Computed values

Within r²SCAN+rVV10, R-3 MnTiO3(01-12) on Cmce Bi2TeO6(010) is found to have a work of separation of 1.82 J m⁻², a minimum distance across the interface d_min of 1.86 angstrom and a dipole potential step across the interface of -1.39 eV.